Simulation summary

- In3GaNAs3 (space group Pmm2): PET-OMAD-S (machine-learned potential) volume 23.2 Å³ per atom